We ran DFT-r2SCAN on TaNb3Mo3Al (R3) and found that its enthalpy of formation is -0.15 eV atom⁻¹.
When La₂Si₂O₇ (#12) is calculated with DFT-PBEsol, the enthalpy of formation is -3.23 eV atom⁻¹.
When Cs2AgCl (Cmcm) is calculated with DFT-r2SCAN, the enthalpy of formation is -1.08 eV atom⁻¹.
When Ni₆AlGaSi₄ (#191) is calculated with r2SCAN+rVV10, the enthalpy of formation is -0.48 eV atom⁻¹.
We ran DFT (LDA) on Ca₂Al₂Te₅ (#164) and found that its enthalpy of formation is -0.91 eV atom⁻¹.
When Sn₂SeS₃ (#26) is calculated with PET-OMat-S (machine-learned potential), the enthalpy of formation is -0.19 eV atom⁻¹.
When Zn₂Cd₂SSe₂Te (#38) is calculated with PET-OMat-S (machine-learned potential), the enthalpy of formation is -0.59 eV atom⁻¹.
We ran DFT-PBEsol on RbCoO₆Cl (#149) and found that its enthalpy of formation is -0.46 eV atom⁻¹.
We ran SOGGA on CeWO4 (C2/c) (remark: doubtful: it includes the strain energy of another functional's geometry) and found that its enthalpy of formation is -2.61 eV atom⁻¹.
We ran PET-MAD-S 1.6 (machine-learned potential) on LiAgSn2Te2F2 (P-4m2) and found that its enthalpy of formation is -1.13 eV atom⁻¹.
We ran RPA@r2SCAN on MgIrCuZn (#47) and found that its enthalpy of formation is -0.24 eV atom⁻¹.
We ran SG4 on Ga₄NP₂As (#156) and found that its enthalpy of formation is -0.18 eV atom⁻¹.
We ran rev-vdW-DF2 on Sb₂SeTe₂ (#160) and found that its enthalpy of formation is -0.18 eV atom⁻¹.
We ran DFT-r2SCAN on Ge₂Cd₂STe₃ (#123) and found that its enthalpy of formation is -0.23 eV atom⁻¹.
We ran DFT-HSE06 on LaSi₄C₄ (#187) (remark: doubtful: it includes the strain energy of another functional's geometry) and found that its enthalpy of formation is 0.24 eV atom⁻¹.
We ran DFT-HSE06 on HfFeAuSi2 (I-4m2) and found that its enthalpy of formation is -0.09 eV atom⁻¹.
We ran PET-OMat-S (machine-learned potential) on LiBaSbICl₅ (#1) and found that its enthalpy of formation is -1.70 eV atom⁻¹.
We ran rSCAN on Ti₂MoC₂ (#187) (remark: doubtful: it includes the strain energy of another functional's geometry) and found that its enthalpy of formation is -0.62 eV atom⁻¹.
We ran DFT-PBEsol on HfSc2Ga4 (Immm) and found that its enthalpy of formation is -0.54 eV atom⁻¹.
When MgHfZrAg (#99) is calculated with optB88-vdW (remark: doubtful: it includes the strain energy of another functional's geometry), the enthalpy of formation is -0.12 eV atom⁻¹.
We ran DFT-r2SCAN on BaSb₇O₉ (#123) and found that its enthalpy of formation is -1.03 eV atom⁻¹.
When Nb₄CO₂N (#123) is calculated with DFT-r2SCAN, the enthalpy of formation is -1.25 eV atom⁻¹.
We ran DFT (LDA) on Cr₂Co (#227) (remark: doubtful: it includes the strain energy of another functional's geometry) and found that its enthalpy of formation is 0.25 eV atom⁻¹.
When Mn2Hg2SeTe3 (Cm) is calculated with MACE-MPA-0 (machine-learned potential), the enthalpy of formation is -0.20 eV atom⁻¹.
When Rh₁₀SiGe₅ (#6) is calculated with PET-OMAD-S (machine-learned potential), the enthalpy of formation is -0.57 eV atom⁻¹.
We ran RPA@r2SCAN on YGaO3 (P4mm) and found that its enthalpy of formation is -2.88 eV atom⁻¹.
When MgCoCl₃I (#1) is calculated with DFT-PBEsol, the enthalpy of formation is -1.03 eV atom⁻¹.
We ran DFT-r2SCAN on Mg₂Cd₂ZnS₅ (#1) (P1 ordering, 55% unlike pairs) and found that its enthalpy of formation is -1.17 eV atom⁻¹.
We ran SOGGA11 on Au₈Zn₂Al (#12) and found that its enthalpy of formation is -0.20 eV atom⁻¹.
When Cs₄Hg₄Tl₄BiSb₃ (#160) is calculated with PET-OMat-S (machine-learned potential), the enthalpy of formation is -0.21 eV atom⁻¹.
When ZrSiC₂ (#186) is calculated with DFT (LDA) (remark: doubtful: it includes the strain energy of another functional's geometry), the enthalpy of formation is 0.01 eV atom⁻¹.
We ran DFT-r2SCAN on In₂SnF₆ (#12) and found that its enthalpy of formation is -2.36 eV atom⁻¹.